First-principles data

As measured, SnO2 (cassiterite, P42/mnm) has a formation enthalpy of -581 kJ/mol, or -2.01 eV/atom (298 K).
Q: What does SCAN give for α-PbO2-type SnO2 (remark: doubtful: it includes the strain energy of another functional's geometry)?
A: The formation energy is -1.92 eV/atom.

Task: estimate the SevenNet-0 (machine-learned potential) result for Ni2CuSn (space group R3m) (remark: without LO-TO splitting).
Answer: highest zone-center phonon frequency 192 cm-1

Task: estimate the HSE result for Cs2VPbI6 (space group Fm-3m).
Answer: calculated band gap 2.86 eV

Task: estimate the MEAM (force field) result for NiCu (space group P-6m2) (-2% biaxial strain in the (0001) plane).
Answer: energy relative to the unstrained cell 11.20 meV/atom and mean in-plane stress, positive in tension -8.380 GPa

Q: What does GGA-PBE give for Ni2NH (space group P-4m2) (on the lattice of Ni2NF)?
A: The calculated band gap is 0.00 eV.

Task: estimate the r²SCAN result for Ge3Si5 (space group Pmm2) (+2% biaxial strain in the (001) plane).
Answer: energy relative to the unstrained cell 8.586 meV/atom and mean in-plane stress, positive in tension 3.188 GPa

Q: What does GGA-PBE give for Cs3LuH3Br3 (space group R3m) (at 1 GPa)?
A: The calculated band gap is 3.82 eV.

Task: estimate the GW (G0W0 from PBE) result for GeSi11 (space group Pmm2) (+3% uniaxial strain along [010], other dimensions held).
Answer: calculated band gap 0.81 eV

Q: What does GGA-PBEsol give for Pb2SnTiO6 (space group Fm-3m) (at 1.5 GPa)?
A: The volume is 12.7 Å³/atom.

Task: estimate the PET-OMat-S+D3(BJ) (machine-learned potential) result for AlGa2N3 (space group Cmc21).
Answer: volume 11.1 Å³/atom

Task: estimate the PET-OMat-S (machine-learned potential) result for TiPdNi2Si4 (space group Pm).
Answer: bulk modulus 137 GPa

Q: What does r²SCAN give for Ti2AuCuSi4 (space group P-4m2)?
A: The density of states within about 0.2 eV of the Fermi level is 0.440 states/eV per atom.

Q: What does PBE+D3(BJ) give for TaWSe2Te2 (space group P3m1)?
A: The density is 9.517 g/cm³, the mean distance to the nearest neighbour is 2.630 Å, the lattice constant a is 3.455 Å, the lattice constant c is 13.13 Å and the mean distance from the Ta site to its 6 nearest neighbours is 2.678 Å.

Q: What does MACE-MPA-0 (machine-learned potential) give for MnCoPdNi (space group Pmmm) (+1% biaxial strain in the (001) plane, other dimensions held)?
A: The energy relative to the unstrained cell is 2.530 meV/atom and the mean in-plane stress, positive in tension is 3.074 GPa.

Q: What does PET-OMat-S (machine-learned potential) give for full-Heusler MnNi2Ge (+1.5% uniaxial strain along [001])?
A: The energy relative to the unstrained cell is -0.095 meV/atom and the uniaxial stress, positive in tension is -0.181 GPa.

Q: What does GGA-PBE give for In3AuSn (space group Cm)?
A: The formation energy is -0.06 eV/atom.